Simulation summary

formula	space group	theory	remark	result
SnGe2Si2C	P1	PET-OMAD-S (machine-learned potential)	-	bulk modulus B 88 GPa
ScNi2Si	P6_3/mmc	DFT-HSE06	-	electronic density of states near the Fermi level (within about 0.2 eV) 0.382 states/eV per atom
CsIn3Br4	Cmmm	DFT (LDA)	doubtful: it includes the strain energy of another functional's geometry	enthalpy of formation -1.03 eV per atom
Zn3MoN4	Pmn21	r²SCAN+SOC	-	calculated smallest valence-to-conduction band gap at the same k-point 2.719 eV